{"formula": "Y2GaAl4Si", "sg": "Amm2", "case": "+1.5% biaxial strain in the (001) plane, other dimensions held", "xc": "DFT (r2SCAN)", "nearest-neighbor distance averaged over all atoms [angstrom]": 2.759, "shortest Al nearest-neighbour distance [angstrom]": 2.600, "longest center-to-vertex distance in the Al coordination polyhedron [angstrom]": 3.491}
{"formula": "monoclinic Ag5SbSe4", "sg": "C2/m", "case": "in the unit cell of Ag5SbTe4", "xc": "DFT (r2SCAN)", "nearest-neighbor distance averaged over all atoms [angstrom]": 2.677, "average Se-site bond length (6 nearest neighbors) [angstrom]": 2.951}
{"formula": "rhombohedral Ga4Al3NAs6", "sg": "R3m", "case": "in the unit cell of Ga4Al3NP6", "xc": "DFT (r2SCAN)", "nearest-neighbor distance averaged over all atoms [angstrom]": 2.266, "average As-site bond length (4 nearest neighbors) [angstrom]": 2.340}
{"formula": "rhombohedral Rh4Pt", "sg": "R-3m", "case": "in the unit cell of Rh4Ni", "xc": "DFT (PBEsol)", "nearest-neighbor distance averaged over all atoms [angstrom]": 2.602, "average Pt-site bond length (12 nearest neighbors) [angstrom]": 2.660}